## cubic indium(III) phosphide (F-43m), S_P substitutional defect in the P core of a pure-edge Lomer dislocation, Burgers vector 1/2⟨110⟩, line along ⟨110⟩, glide plane (001), core structure: 5/7 ring, one defect per 16.7 Å of line
DFT-r2SCAN results
remark: the crystal between the cell's cores is strongly sheared
distance from S to its nearest atom (in the bulk, charge +1): 2.65 Å
Löwdin charge of S (in the bulk, charge +1): -0.28 e

## hexagonal ruthenium metal (P63/mmc), S substituting for Ru at the basal ⟨a⟩ edge dislocation, dislocation with 1/3⟨11-20⟩ Burgers vector on the (0001) slip plane, line parallel to ⟨1-100⟩, supercell length 9.3 Å per defect along the line
DFT-PBEsol results
distance from S to its nearest atom (at the core): 2.26 Å
Löwdin charge of S (at the core): 0.08 e
distance of its best site from the core's centre: 2.0 Å
excess Voronoi volume of its best site in the clean core: 8.9 %